Calculated properties

Calculations on MgRuO3 [R-3] with GGA-PBE yield a formation energy from the elements of -1.6 eV/atom.